{"compound": "GaAs0.5P0.5/MgS heterojunction on a (110) Ge substrate", "method": "HSE06+SOC", "remark": "this method failed a lab check: barrier for electrons", "conduction band discontinuity ΔE_c (positive if higher in the second layer) [eV]": 0.378}
{"compound": "In0.25Ga0.75As/In0.6875Al0.25Ga0.0625As on In0.25Ga0.75As(001)", "method": "HSE06+SOC", "conduction band discontinuity ΔE_c (positive if higher in the second layer) [eV]": 0.0453, "valence band discontinuity ΔE_v (positive if higher in the first layer) [eV]": 0.0107, "calculated band gap E_g of the first layer [eV]": 0.883, "calculated band gap E_g of the second layer [eV]": 0.939}